DFT results

DFT-r2SCAN gives half-Heusler LiGaSn (F-43m) a heat of formation of -0.31 eV per atom.
DFT-r2SCAN predicts that MgMo$_6$Se$_8$ (R$\bar{3}$, No. 148) has a heat of formation of -0.68 eV per atom.
r²SCAN+rVV10 gives CsCrTe2 (R-3m) a heat of formation of -0.80 eV per atom.
DFT-PBE gives LaMnSbO (P4/nmm, No. 129) a heat of formation of -1.70 eV per atom.
DFT-r2SCAN predicts that NbS$_2$Cl$_2$ (C2/m, No. 12) has a heat of formation of -1.24 eV per atom.
r²SCAN+rVV10 predicts that K$_2$CuScBr$_6$ (P2$_1$/c, No. 14) (nonmagnetic calculation) has a heat of formation of -1.63 eV per atom.
DFT-r2SCAN gives HfSi (Pm$\bar{3}$m, No. 221) a heat of formation of -0.20 eV per atom. As measured, HfSi (Pnma) has a formation enthalpy of -142 kJ/mol, or -0.737 eV/atom (298 K).
DFT-r2SCAN gives RhCuGe (Pnma, No. 62) a heat of formation of -0.26 eV per atom.